| compound | system | theory | remark | log10 of the uptake rate on Ru(0001) over that on fluorinated Si3N4 (150 °C) |
|---|---|---|---|---|
| bare Ru(0001) versus amorphous Si3N4 with 4.3 F and 4.3 NH per nm² | initial uptake of tricarbonyl(trimethylenemethane)ruthenium after the inhibitor (dimethylamino)trimethylsilane (100 Pa; a full layer wherever it stays), precursor at 10 Pa | transition-state theory on r²SCAN+rVV10 (no better than guessing on published processes) | this method missed its lab check on sticking probabilities; first steps on ideal surfaces, not a film's selectivity; one patch of a glass that a learned potential made; the slab has a lower form; this approach missed its lab check on selectivity; uptake on Ru(0001) is rough; uptake on fluorinated Si3N4 may be too low | 0.3 |